tetragonal Nb4CN2 (I4/mmm, no. 139), (001)-plane biaxial strain: -1.5% by PET-OMAD-S (machine-learned potential) => elastic strain energy 9.760 meV atom⁻¹, mean in-plane normal stress in the tension-positive convention -9.033 GPa
orthorhombic Mo3TaTi2 (Cmmm, no. 65), (001)-plane biaxial strain: +1% by EAM (force field) => elastic strain energy 3.465 meV atom⁻¹, mean in-plane normal stress in the tension-positive convention 3.284 GPa
MnFe2Co2 (Fmmm), +0.75% biaxial strain in the (001) plane by MACE-MPA-0 (machine-learned potential) (remark: doubtful: it relaxed to a cell whose proportions differ from the given one's by over 8%) => elastic strain energy 0.941 meV atom⁻¹, mean in-plane normal stress in the tension-positive convention 1.734 GPa
Ga3As2Sb (P3m1), +6.75% shear strain between [11-20] and [1-100] by GGA-PBE => elastic strain energy 12.80 meV atom⁻¹, tangential stress 2.319 GPa
tetragonal Zn3AuMn4 (P4/mmm, no. 123), uniaxial [100] strain of +1%, laterally clamped by MACE-MPA-0 (machine-learned potential) => elastic strain energy 0.459 meV atom⁻¹, uniaxial stress σ (positive in tension) 0.995 GPa
cubic AlPtMo6 (Pm-3, no. 200), uniaxial strain ∥ [111]: +1.5% by EAM (force field) => elastic strain energy 2.669 meV atom⁻¹, uniaxial stress σ (positive in tension) 3.549 GPa
rock salt CsCl (Fm-3m, no. 225), uniaxial strain ∥ [110]: +2% by revPBE+D3 => elastic strain energy 0.939 meV atom⁻¹, uniaxial stress σ (positive in tension) 0.327 GPa
thiospinel Cr2ZnS4, (001)-plane biaxial strain: -2.4% by CHGNet 0.3.0 (machine-learned potential) => elastic strain energy 7.585 meV atom⁻¹, mean in-plane normal stress in the tension-positive convention -2.578 GPa